Compound  Space group  Case  Functional  Remark  Result
zircon-type HfSiO4  -  Ti–H defect pair (Ti_Hf–H_i), charge 0, C1 symmetry, atom: the defect's H, with 1 O as neighbours  DFT-r2SCAN  -  H...O separation to the closest acceptor toward which the O-H bond is directed 2.05 angstrom; R(O···O) to the nearest acceptor faced by the O–H group 2.99 angstrom; θ(O-H...O) to the closest acceptor in front of the O-H bond 158 °
hexagonal NbSi2  #180  vanadium-for-Nb substitution  DFT-r2SCAN  not checked against measurements  V impurity formation energy, referenced to bulk V and bulk Nb 0.51 eV
cubic Al  #225  A-step kink (close-packed edge, square microfacet) on (111) terraces, unreconstructed kinked (659) surface with 9.4 Å terraces and a kink every 9.9 Å, mean over Al sites with CN = 7 (r_cut = 3.41 Å)  DFT-PBEsol  -  outward relaxation perpendicular to the vicinal surface relative to the bulk-terminated position -0.06 angstrom; mean bond-length relaxation (d − d_bulk)/d_bulk -1.2 %
substitutional P on the Mo site in freestanding 2H-MoS2 monolayer  -  -  DFT-HSE06  -  stable charge state at midgap Fermi level 0.00 e; most positive stable charge state 1 e; stable charge state, min. -1 e
the reaction Hf(N(CH3)2)3Cp(g) + (CH3)3CNH2(g) → HfN(s) + CpH(g) + CH3C(CH2)CH3(g) + 5/2 HN(CH3)2(g) + 1/2 CH3NCH2(g)  -  -  optB88-vdW//rev-vdW-DF2  this method missed its lab check, putting depositions too far uphill  electronic reaction energy ΔEr 1.14 eV; free energy change of the reaction at 200 °C, 1 bar of each gas -1.27 eV; free energy change of the reaction at 300 °C, 1 bar of each gas -1.73 eV; free energy change of the reaction at 400 °C, 1 bar of each gas -2.18 eV
hydroxylated bixbyite-type Y2O3(111) (3.1 bridging OH nm⁻²)  -  band of the symmetric Mo-O stretch of O bonded to Mo and Y (one mode per cell) at the reacting site after the step O-H* + MoO2Cl2 → O-MoO2Cl* + HCl, A_cell = 1.9 nm²  r2SCAN+rVV10  such values missed their lab check in r2SCAN+rVV10; the product may have lower forms  harmonic wavenumber 972 cm⁻¹; harmonic frequency with H replaced by D 972 cm⁻¹
amorphous InGaZnO4 quenched at 270 K/ps  -  In atom (bonded to 4 O; 3.87 Å from the defect) at an O vacancy with one H 4.0 Å away (charge -1; as H on metal; the missing O was bonded to 2 In and 1 Ga; the metals nearest to the vacant site are Zn at 1.7 Å, In at 2.0 Å, In at 2.5 Å, Zn at 3.0 Å and Ga at 3.5 Å)  DFT-r2SCAN  such values missed their lab check, which had only other elements; a learned potential made the glass; it may ionize in a larger cell; metals trap two of the electrons, and in HSE06 such forms are almost never as stable as charge +1  ¹¹⁵In NQCC (C_Q) 192 MHz; asymmetry parameter η of the electric field gradient tensor 0.36
gas-phase dissociation Hf(SiCl3)(NMe2)3⁻ → Hf(SiCl3)(NMe2)2⁻ + NMe2  -  -  ωB97M-V//ωB97X-D3(BJ)  not checked against measurements; a ground state's spin is unsure  energy change on dissociation at 0 K 3.95 eV
bare Ir(111)  -  band of the rock of CH3 bonded to Ga (the 3rd highest in wavenumber of 3 such; one mode per cell) at the reacting site after the step GaMe3 → GaMe2* + Me*, 1.0 nm² cell  r2SCAN+rVV10  not checked against measurements; the product may have lower forms  IR intensity per cell with the field normal to the surface 0.0 km/mol
monoclinic HfO2  -  Sc–Cu defect pair (Sc_Hf–Cu_i), minimum-energy configuration at every charge state  DFT-HSE06  not checked against measurements  charge-state +2 relaxation volume, Fermi level pinned to the valence band edge 6.1 Å3; relaxation volume ΔV_rel of the +2 charge state, Fermi energy at the conduction band edge 6.2 Å3; ∂E^f/∂ε_biax, (001) plane, tensile ε > 0, q = +2, EF = VBM -110 meV/%; strain coefficient of the formation energy for uniaxial stress along [100], tension positive, charge state q = +2, EF = VBM -50 meV/%
ferroelectric NbLiO3  -  Ag-for-Nb substitution (Ag_Nb)  r2SCAN with HSE06 band edges  less sure for a partly filled d or f shell; the host's gap is unsure  transition level ε(4+/3+) measured from the VBM 0.98 eV; transition level ε(4+/3+) measured down from the CBM 4.05 eV; transition level ε(3+/0) measured from the VBM 1.10 eV; transition level ε(3+/0) measured down from the CBM 3.93 eV; transition level ε(2-/3-) measured from the VBM 2.59 eV; transition level ε(2-/3-) measured down from the CBM 2.44 eV
interstitial O in amorphous In-Ga-Zn oxide (In:Ga:Zn = 1:2:1)  -  at a site where it rests at charge 0 as a peroxide ion, with O bonded to Ga at 1.87 Å, Zn at 2.22 Å, and O bonded to Zn at 1.96 Å, In at 2.15 Å  DD-PBE0  a learned potential made the glass; not checked against measurements, and a related check on crystals missed; one site in one model; includes a lasting rearrangement of the glass  transition level ε(0/2-) measured down from the CBM 1.63 eV